ωB97X-D3(BJ) run on product complex of the gas-phase ligand exchange Ru(Me-amd)2(CO)2 + Si2H6 → RuH(Me-amd)(CO)2 + CH3NC(CH3)N(CH3)SiH2SiH3, singlet; Me-amd: N,N'-dimethylacetamidinate finished: ΔS with respect to the free reactants at 298 K and 1 bar = -195.5 J/(mol K), ruthenium–silicon interatomic distance for the additional bond joining the reactants = 2.67 Å, Mayer bond index of the additional Ru–Si bond joining the two reactants = 0.34, ruthenium–hydrogen interatomic distance for the additional bond joining the reactants = 1.77 Å, Mayer bond index of the additional Ru–H bond joining the two reactants = 0.34, overall charge on the first reactant's atoms by Hirshfeld (stockholder) partitioning = 0.11 e
ωB97X-D3(BJ) run on gas-phase Ga(C2H5)3···AlCl3 adduct formed prior to ligand exchange to Ga(C2H5)2Cl and Al(C2H5)Cl2, singlet finished: ΔS with respect to the free reactants at 298 K and 1 bar = -175.5 J/(mol K), carbon–aluminum interatomic distance for the additional bond joining the reactants = 2.35 Å, Mayer bond index of the additional C–Al bond joining the two reactants = 0.31, hydrogen–aluminum interatomic distance for the additional bond joining the reactants = 2.00 Å, Mayer bond index of the additional H–Al bond joining the two reactants = 0.16, overall charge on the first reactant's atoms by Hirshfeld (stockholder) partitioning = 0.06 e
ωB97X-D3(BJ) run on pre-reaction complex for the gas-phase abstraction reaction Ga(C2H5)3 + OH → Ga(CH3CH)(C2H5)2 + H2O, doublet finished: ΔS with respect to the free reactants at 298 K and 1 bar = -125.5 J/(mol K), gallium–oxygen interatomic distance for the additional bond joining the reactants = 1.82 Å, Mayer bond index of the additional Ga–O bond joining the two reactants = 1.08, overall charge on the first reactant's atoms by Hirshfeld (stockholder) partitioning = 0.29 e, N_α − N_β on the first reactant fragment = 0.97
ωB97X-D3(BJ) run on the reactant complex of the gas-phase abstraction Ru(C2H5)Cp(CO)2 + NH2 → Ru(C2H4)Cp(CO)2 + NH3, doublet finished: ΔS with respect to the free reactants at 298 K and 1 bar = -104.3 J/(mol K), overall charge on the first reactant's atoms by Hirshfeld (stockholder) partitioning = -0.03 e, N_α − N_β on the first reactant fragment = 0.02
ωB97X-D3(BJ) run on ligand-exchange intermediate for TaF5(g) + AlI3(g) → TaF4I(g) + AlFI2(g), singlet, with both the old and the new bonds finished: ΔS with respect to the free reactants at 298 K and 1 bar = -169.3 J/(mol K), overall charge on the first reactant's atoms by Hirshfeld (stockholder) partitioning = -0.05 e
ωB97X-D3(BJ) run on the reactant complex of the gas-phase protolysis CuCl + (CH3)3CNH2 → Cu((CH3)3CNH) + HCl, singlet finished: ΔS with respect to the free reactants at 298 K and 1 bar = -153.2 J/(mol K), overall charge on the first reactant's atoms by Hirshfeld (stockholder) partitioning = -0.24 e
ωB97X-D3(BJ) run on pre-reaction complex for the gas-phase abstraction reaction Al(C2H5)3 + OH → Al(CH3CH)(C2H5)2 + H2O, doublet finished: ΔS with respect to the free reactants at 298 K and 1 bar = -124.4 J/(mol K), aluminum–oxygen interatomic distance for the additional bond joining the reactants = 1.73 Å, Mayer bond index of the additional Al–O bond joining the two reactants = 1.17, overall charge on the first reactant's atoms by Hirshfeld (stockholder) partitioning = 0.27 e, N_α − N_β on the first reactant fragment = 0.97
ωB97X-D3(BJ) run on pre-reaction complex in the gas-phase reaction of HfCl4 with SiH(OSiH3)3 to give Hf(Si(OSiH3)3)Cl3 and HCl, singlet; second reactant: a molecular model of a hydride; surface modeled: silica finished: ΔS with respect to the free reactants at 298 K and 1 bar = -186.1 J/(mol K), d(Hf–O) of the shorter extra bond linking the two reactants = 2.31 Å, Mayer bond order of the shorter additional Hf-O bond between the two reactants = 0.28, Hf···O separation in the longer of the additional bonds joining the reactants = 2.32 Å, Hf–O Mayer bond order (longer extra bond linking the reactants) = 0.28, overall charge on the first reactant's atoms by Hirshfeld (stockholder) partitioning = -0.26 e
ωB97X-D3(BJ) run on product adduct of the vapor-phase abstraction step MoCl4 + SiH3 → MoCl3 + SiH3Cl, quartet finished: ΔS with respect to the free reactants at 298 K and 1 bar = -117.7 J/(mol K), overall charge on the first reactant's atoms by Hirshfeld (stockholder) partitioning = -0.16 e, N_α − N_β on the first reactant fragment = 2.98
ωB97X-D3(BJ) run on an intermediate of the gas-phase protolysis MoO2I2 + N2H4 → MoO2(NH2NH)I + HI, singlet, whose only reacting bonds are the old H-N and the new Mo-N finished: ΔS with respect to the free reactants at 298 K and 1 bar = -163.9 J/(mol K), iodine–hydrogen interatomic distance for the additional bond joining the reactants = 2.29 Å, Mayer bond index of the additional I–H bond joining the two reactants = 0.30, overall charge on the first reactant's atoms by Hirshfeld (stockholder) partitioning = -0.38 e
ωB97X-D3(BJ) run on pre-reaction complex in the gas-phase reaction of WCl5 with Si(NH2)4 to give W(NHSi(NH2)3)Cl4 and HCl, doublet; second reactant: a molecular model of an amino group; surface modeled: silicon nitride finished: ΔS with respect to the free reactants at 298 K and 1 bar = -171.2 J/(mol K), overall charge on the first reactant's atoms by Hirshfeld (stockholder) partitioning = -0.22 e, N_α − N_β on the first reactant fragment = 0.98
ωB97X-D3(BJ) run on pre-reactive complex in the gas-phase reaction of MoOCl4 with SiH(OSiH3)3 to give MoH(O)Cl3 and SiCl(OSiH3)3, singlet; second reactant: a molecular model of a hydride; surface modeled: silica finished: ΔS with respect to the free reactants at 298 K and 1 bar = -191.0 J/(mol K), molybdenum–oxygen interatomic distance for the additional bond joining the reactants = 2.49 Å, Mayer bond index of the additional Mo–O bond joining the two reactants = 0.17, overall charge on the first reactant's atoms by Hirshfeld (stockholder) partitioning = 0.07 e